Calculated properties

- Ca2BiNbO6 (Amm2, #38), in the unit cell of Pb2BiNbO6: PBEsol calculated smallest direct gap 2.222 eV
- Pt2TaSi (Pmc21, #26), ε_[001] = +1.5%, uniaxial: PBE mean atomic volume 16.1 A^3/atom
- Ga2Al3NAs4 (I-4m2, #119): PET-OMat-S (machine-learned potential) mean atomic volume 20.2 A^3/atom
- PbSi4C3Ge2 (P3m1, #156): GFN1-xTB (tight binding) calculated band gap 0.00 eV